| formula | system | theory | newly formed Ge–Br bond distance in the product state [Å] |
|---|---|---|---|
| Ge(111), with one H on each top Ge atom | etch step (*Ge)GeBr3 → *GeBr + GeBr2(g) (GeBr2 leaving), 1.25 nm² cell | r²SCAN+rVV10 | 2.36 |